DFT results

tetragonal TaCrC2 (tantalum chromium carbide) (space group P4/mmm, #123), using the TaMoC2 cell parameters by DFT (PBE) => average distance from each atom to its closest neighbor 2.212 angstrom, Cr-site bond length averaged over the 6 nearest neighbours 2.212 angstrom
Ag4HfSe2S2 (space group P-421m) by DFT (PBEsol) => CBM effective mass 0.26 m_0